Sn3Si (Fmm2); DFT-HSE06 (remark: doubtful: it includes the strain energy of another functional's geometry); enthalpy of mixing ΔH$_{mix}$ with respect to pure I4/mmm silicon and I4/mmm tin: 92.98 meV atom⁻¹